With r2SCAN+rVV10, we obtain for the etch step (*Ge)3GeCl + HF(g) → (*Ge)2GeClF + *GeH (HF breaking the Ge-Ge back bond) on Ge(111) with a monolayer of Cl (one on each outermost Ge atom) (1.25 nm² cell) a Ge-F distance at the transition state (a bond that the reaction forms) of 1.91 Å, a Ge-H distance at the transition state (a bond that the reaction forms) of 1.73 Å, a scissile F–H bond length in the transition structure of 1.17 angstrom, a TS bond distance of the Ge–Ge bond cleaved in the reaction of 3.17 angstrom and a lower limit for the imaginary reaction-coordinate frequency of the activated complex of 650 cm-1. Calculations on an O atom (bonded to 2 In and 2 Zn; 3.39 Å from the defect) at an O vacancy holding one H (charge -1; as H on metal; the missing O was bonded to 1 In and 3 Zn; nearest metals Zn at 1.5 Å, Zn at 1.8 Å, In at 2.0 Å, Zn at 2.5 Å and Zn at 3.1 Å) in In-Zn-O in the amorphous phase (In:Zn at. ratio 1:3) with LAK on r2SCAN geometries (remark: such values missed their lab check; a learned potential made the glass; it may ionize in a larger cell; metals trap two of the electrons, and in HSE06 such forms are almost never as stable as charge +1; the sign means little, as η is near 1) yield a ¹⁷O quadrupole coupling C_Q (eQV_zz/h) of 1.84 MHz. With PBEsol + Boltzmann transport with a constant mean free path, we obtain for AuPb2 in I4/mcm (r2SCAN structure) (remark: the same calculation in r2SCAN missed its lab check) an ordinary RH (B ∥ a, B → 0, 295 K) of -2.07 ×10⁻¹⁰ m³/C, an initial slope dρ_H/dB of the ordinary Hall resistivity at 295 K for B ∥ c (negative if electron-like) of 1.78 ×10⁻¹⁰ m³/C and an ordinary Hall effect (OHE) coefficient averaged over orientations at 295 K (weak field, negative for electrons) of -0.782 ×10⁻¹⁰ m³/C. Calculations on single Pd atom on freestanding pristine hexagonal bilayer SiO₂ (where it lands) with r2SCAN+rVV10 (remark: this method missed its lab check) yield a distance of the atom from the monolayer mid-plane of 0.01 angstrom. Calculations on a complex of P on the Si site and a vacancy on the Si sublattice in 4H-silicon carbide in P6₃mc (4H polytype, charge 0, spin 3/2, on the hexagonal site of Si and the quasi-cubic site of Si, about Cs symmetry, nucleus: Si with 4 C at 1.84 to 1.90 Å, 3.71 Å from the atom with the most spin, mean of 2 alike) with PBEsol on HSE06 geometries yield a net spin within the atom's Voronoi cell of 0.014 electrons. With r²SCAN, we obtain for the Pt–vacancy pair moving on the Mo sublattice in molybdenum (path: the lowest for long-range travel) (remark: a rival form or path lies close; the same calculation in PBEsol missed its lab check) a lowest eigenvalue of the saddle-point elastic dipole tensor relative to the orientation-averaged ground state (positive for lattice expansion) of -3.2 eV, an intermediate principal value of the saddle-point elastic dipole tensor relative to the orientation-averaged ground state (positive = expansive) of 0.8 eV and a largest principal value of the saddle-point elastic dipole tensor relative to the orientationally averaged ground-state dipole tensor (positive for lattice expansion) of 4.9 eV. With HSE06 on r2SCAN geometries, we obtain for an O atom (bonded to 1 Ga and 3 Zn; 3.01 Å from the defect) at an O vacancy holding one H (charge +1; as H on metal; the missing O was bonded to 1 Ga and 2 Zn; nearest metals Ga at 1.9 Å, Zn at 2.0 Å, Zn at 2.3 Å, In at 3.0 Å and Ga at 3.4 Å) in amorphous mixed oxide of indium, gallium and zinc in the atomic proportions 5:1:3 (remark: such values missed their lab check; a learned potential made the glass) a ¹⁷O quadrupole coupling C_Q (eQV_zz/h) of -1.51 MHz. Calculations on the gas-phase abstraction Ta(CH3)3Cl2 + SiH3 → Ta(CH3)3Cl + SiH3Cl with transition-state theory with Eckart tunneling on PW6B95-D3(BJ)//ωB97X-D3(BJ) (remark: not checked against measurements; part of the path wasn't followed, so the barrier may be higher; overstated, as the saddle lies below the reactants; strong spin-orbit coupling is left out) yield a log10 k at 100 °C (high-pressure limit, k in cm³ molecule⁻¹ s⁻¹) of -11.0, a log10 k at 200 °C (high-pressure limit, k in cm³ molecule⁻¹ s⁻¹) of -11.5, a log10 k at 300 °C (high-pressure limit, k in cm³ molecule⁻¹ s⁻¹) of -11.7 and a log10 k at 400 °C (high-pressure limit, k in cm³ molecule⁻¹ s⁻¹) of -11.9.